Crystal, Case, Functional, Remark, Defect-induced initial-state O 1s CLS of a single atom at 3.6 Å from the centre of the defect [eV], Mean initial-state Si 2p core-electron binding energy shift (ΔCEBE) induced by the defect on 2 atoms lying 3.6 Å from its centre [eV], Mean initial-state Si 2p core-electron binding energy shift (ΔCEBE) induced by the defect on 2 atoms lying 3.7 Å from its centre [eV], Defect-induced initial-state Si 2p CLS of a single atom at 3.8 Å from the centre of the defect [eV], Defect-induced initial-state O 1s CLS of a single atom at 3.8 Å from the centre of the defect [eV], Mean initial-state Si 2p core-electron binding energy shift (ΔCEBE) induced by the defect on 2 atoms lying 3.9 Å from its centre [eV]
SiO2 on Si(110) (model 2), "Si dangling bond (backed by three Si, a centre of the Pb family) (charge -1; 1.8 Å into the Si from the interface; nearest its centre are Si at 0.0 Å, Si at 2.3 Å and Si at 2.3 Å) in a stack", PBEsol on HSE06 geometries, atoms' shifts narrowly missed their lab check; one small model of the interface, -0.35, -0.40, -0.35, -0.31, -0.36, -0.36